Simulation summary

O vacancy decorated with NH near the interface of amorphous HfO2 on amorphous SiO2, 0.3 Å into the amorphous HfO2 from interface 1
functional: HISS
remark: one site in one model; a metastable level in HSE06; includes a wider rearrangement of the stack; the same calculation in HSE06 missed its lab check
trap energy ET − EV for the -1/-2 transition, with respect to the a-HfO2 valence band: 4.55 eV

N substituting for O near the a-HfO2/a-InGa3Zn2O8 interface, 0.6 Å into the amorphous InGa3Zn2O8 from interface 1, at a site bonded to 1 Ga + 1 Hf + 1 Zn
functional: HSE06
remark: one site in one model; the glass itself may hold the carrier; includes a wider rearrangement of the stack; not converged with the cell's size; this method missed its lab check
trap energy ET − EV for the +2/+1 transition, with respect to the a-HfO2 valence band: 2.20 eV
trap depth below the conduction band of amorphous HfO2, +2/+1 transition: 3.36 eV
trap energy ET − EV for the +1/-1 transition, with respect to the a-InGa3Zn2O8 valence band: 2.75 eV
trap depth below the conduction band of amorphous InGa3Zn2O8, +1/-1 transition: 0.11 eV
trap energy ET − EV for the +1/-1 transition, with respect to the a-HfO2 valence band: 2.21 eV
trap depth below the conduction band of amorphous HfO2, +1/-1 transition: 3.34 eV